Simulation summary

An O atom (bonded to 2 Ga and 1 Zn; 3.82 Å from the defect) at an O vacancy holding two H (charge +2; as one H on metal and a hydroxyl; the missing O was bonded to 2 In, 1 Ga and 1 Zn; nearest metals Zn at 2.0 Å, Ga at 2.1 Å, In at 2.5 Å, In at 2.9 Å and Ga at 3.2 Å) in amorphous In-Ga-Zn oxide (In:Ga:Zn = 1:2:1) was studied in HSE06 on r2SCAN geometries (remark: such values missed their lab check; a learned potential made the glass), where its nuclear quadrupole coupling constant C_Q of ¹⁷O equals 5.28 MHz.